At the r2SCAN level, BaCrO4 (Pnma) shows a formation energy of -2.58 eV/atom. Experiment gives it a formation enthalpy of -1428 kJ/mol, or -2.4667 eV/atom (298 K).

At the HSE06, with r2SCAN's spin-orbit correction level, LiBa4CuO4(CO3)2 (I-42m) shows a computed band gap in the photodiode of 2.75 eV.